Calculated properties

Zn2PdAl [F-43m]
functional: vdW-DF
density of states within about 0.2 eV of the Fermi level: 0.210 states/eV per atom
mean Fermi velocity: 12.85 10⁵ m/s

SnSi7 [R3], lattice fixed to that of GeSi7
functional: DFT (PBE)
density of states within about 0.2 eV of the Fermi level: 0.128 states/eV per atom

RuPt [P-6m2], at 6 GPa
functional: rev-vdW-DF2
density of states within about 0.2 eV of the Fermi level: 1.381 states/eV per atom
mean Fermi velocity: 3.635 10⁵ m/s

Sc2ZnAl [P4/mmm]
functional: SCAN
density of states within about 0.2 eV of the Fermi level: 0.568 states/eV per atom
mean Fermi velocity: 3.711 10⁵ m/s

Nb2CGa MAX phase [P63/mmc]
functional: DFT (r2SCAN)
density of states within about 0.2 eV of the Fermi level: 0.417 states/eV per atom

ReFe2Si [Fm-3m]
functional: DFT (r2SCAN)
density of states within about 0.2 eV of the Fermi level: 0.638 states/eV per atom
mean Fermi velocity: 3.156 10⁵ m/s
spin polarisation near the Fermi level: 64.69 %
largest spin moment on one atom: 1.384 μB

AgIn [P-3m1]
functional: DFT (r2SCAN)
remark: doubtful: the k-mesh, or the interpolation on it, may be too coarse
density of states within about 0.2 eV of the Fermi level: 0.379 states/eV per atom
mean Fermi velocity: 9.186 10⁵ m/s

molybdenum [Fm-3m]
functional: DFT (PBEsol)
density of states within about 0.2 eV of the Fermi level: 1.241 states/eV per atom
mean Fermi velocity: 5.627 10⁵ m/s
energy relative to the bcc structure: 437.6 meV/atom

Ti2Pt2S4Te3Se, two-dimensional structure, lattice fixed to that of Sn2Pt2S4Te3Se
functional: WC
remark: doubtful
density of states within about 0.2 eV of the Fermi level: 0.266 states/eV per atom

ZrTiSi4 [F222], +2.4% uniaxial strain along [100]
functional: DFT (PBE)
density of states within about 0.2 eV of the Fermi level: 0.355 states/eV per atom
energy relative to the unstrained cell: 7.068 meV/atom
uniaxial stress, positive in tension: 6.075 GPa

PdPtGe [Amm2]
functional: DFT (LDA)
density of states within about 0.2 eV of the Fermi level: 0.243 states/eV per atom

IrCo2 [P-3m1]
functional: DFT (LDA)
density of states within about 0.2 eV of the Fermi level: 1.004 states/eV per atom
spin polarisation near the Fermi level: -14.89 %
largest spin moment on one atom: 1.578 μB

AgCuNiSn [Pmm2]
functional: PW91
density of states within about 0.2 eV of the Fermi level: 0.410 states/eV per atom

PdNiSi2 [Pmc21], -2.4% [100] uniaxial strain
functional: DFT (PBEsol)
density of states within about 0.2 eV of the Fermi level: 0.287 states/eV per atom
uniaxial stress, positive in tension: -1.717 GPa

NbW2 [I4/mmm], -0.8% isotropic strain within the (001) plane
functional: DFT (PBEsol)
density of states within about 0.2 eV of the Fermi level: 0.413 states/eV per atom

MoPtS4 [P-6m2]
functional: DFT (r2SCAN)
density of states within about 0.2 eV of the Fermi level: 0.469 states/eV per atom

Pd3Au3Al2 [R-3m], lattice fixed to that of Pd3Au3Sn2
functional: rev-vdW-DF2
density of states within about 0.2 eV of the Fermi level: 0.388 states/eV per atom

ZrMoN2 [R-3m], sheared by +1.8% between the [11-20] and [0001] axes
functional: DFT (PBEsol)
density of states within about 0.2 eV of the Fermi level: 0.551 states/eV per atom
mean Fermi velocity: 4.747 10⁵ m/s

AgCu2Ge [Pm], -4.5% [010] uniaxial strain
functional: DFT (r2SCAN)
density of states within about 0.2 eV of the Fermi level: 0.256 states/eV per atom
uniaxial stress, positive in tension: -3.286 GPa

K2CoNiO4 [P-3m1]
functional: DFT (PBEsol)
remark: doubtful
density of states within about 0.2 eV of the Fermi level: 0.278 states/eV per atom
spin polarisation near the Fermi level: 78.14 %

zinc silicon nitride [P-6m2]
functional: LDA (VWN)
density of states within about 0.2 eV of the Fermi level: 0.271 states/eV per atom
mean Fermi velocity: 5.167 10⁵ m/s

CsLaTi2S6 [P-6m2], at 3 GPa
functional: DFT (LDA)
density of states within about 0.2 eV of the Fermi level: 0.293 states/eV per atom

L12 LaPb3, +1% isotropic strain within the (001) plane
functional: DFT (LDA)
density of states within about 0.2 eV of the Fermi level: 0.659 states/eV per atom
energy relative to the unstrained cell: 1.090 meV/atom
mean in-plane stress, positive in tension: 0.620 GPa

Ni3Ir [Pmm2]
functional: DFT (LDA)
density of states within about 0.2 eV of the Fermi level: 1.949 states/eV per atom
mean Fermi velocity: 1.606 10⁵ m/s
spin polarisation near the Fermi level: -24.67 %
largest spin moment on one atom: 0.488 μB